Calculated properties

formula; case; theory; remark; result
Pca2_1 ZrO2:(Gd,Si) with 6.25% Gd and 3.12% Si on the cation sublattice and 1.56% charge-compensating V_O on the O sublattice; stress-free, one quasi-random Zr29Gd2SiO63 cell, single domain, axis 1 the long one and 3 along the polarization as counted from fluorite; LDA; not checked against measurements; "31 component of the piezoelectric strain tensor d 2.9 pm/V; 32 component of the piezoelectric strain tensor d -3.6 pm/V; 15 component of the piezoelectric strain tensor d 4.3 pm/V; 24 component of the piezoelectric strain tensor d 14.4 pm/V"
Mg/Ta co-substituted wurtzite AlN with cation-site fractions of 33.3% Mg and 16.7% Ta; stress-free, one quasi-random Al24Mg16Ta8N48 cell, single domain; r²SCAN; "the same calculation in r2SCAN+rVV10 missed its lab check; uncertain, as one strain is very soft"; "31 component of the piezoelectric strain tensor d -10.1 pm/V; 15 component of the piezoelectric strain tensor d -1.9 pm/V"